Q: What does r2SCAN+rVV10 give for the band of the antisymmetric Al-O stretch of OH bonded to Al (mixed with the bend of OH bonded to Si; one mode per cell) at the reacting site before the step Al-O-H* + Hf(NMe2)4 → Al-O-Hf(NMe2)3* + HNMe2 (earlier: AlMe3 monomer binds at O-H and loses Me as CH4, then H2O replaces the grafted group's Me with OH, releasing CH4 (twice)) on α-cristobalite SiO2(101) slab bearing 4.9 single silanols (≡Si-OH) per square nanometer of surface (1.6 nm² supercell)?
A: The mean length of the bonds involved in the stretch is 1.723 Å, the Cartesian IFC between the bonded atoms in the bond direction is 20.6 eV/Å² and the contrib. of named motion to band is 53 %.

Q: What does rev-vdW-DF2 give for the band of the antisymmetric N-H stretch of hydrogen-bonded NH2 bonded to Hf and Si (one mode per cell) at the reacting site before the step N-HfCl3* + N2H4 → N-HfCl2(NHNH2)* + HCl (earlier: HfCl4 binds at N-H and loses Cl as HCl) on β-Si3N4(0001) with surface densities of 6.0 nm⁻² for NH2 and 6.0 nm⁻² for NH (1.5 nm² supercell)?
A: The mean length of the bonds involved in the stretch is 1.029 Å.

Q: What does DFT-PBEsol give for the band of the antisymmetric Si-Cl stretch of Cl bonded to Si (one mode per cell) at the reacting site after the step SiHCl3(g) → SiHCl2* + Cl* (at the two atoms of one dimer (bare Si and bare Si)) on otherwise Cl-covered Si(001)-2×1 (2.4 nm² cell) (remark: the product may have lower forms)?
A: The mean length of the bonds involved in the stretch is 2.043 Å.

Task: estimate the rev-vdW-DF2 result for the band of the Al-Cl stretch of Cl bonded to Al (one mode per cell) at the reacting site before the step O-AlCl2* + H2O → O-AlCl(OH)* + HCl (earlier: AlCl3 monomer binds at O-H and loses Cl as HCl) on OH-terminated amorphous InGaZnO4 (6.9 OH nm⁻²) (1.2 nm² supercell) (remark: one small patch, and a learned potential made the glass).
Answer: mean length of the bonds involved in the stretch 2.110 Å